Simulation summary

wurtzite-structure GaN containing 4.17 at.% magnesium and 4.17 at.% silicon relative to total cations, 0 GPa, Ga₄₄Mg₂Si₂N₄₈ quasirandom supercell, single configuration | r²SCAN+rVV10 | mean Born effective charge of Ga (perpendicular to c): 2.63 e | mean Born effective charge of Ga (along c): 2.76 e | mean Born effective charge of Mg (perpendicular to c): 1.86 e | mean Born effective charge of Mg (along c): 1.99 e | mean Born effective charge of Si (perpendicular to c): 3.12 e | mean Born effective charge of Si (along c): 3.19 e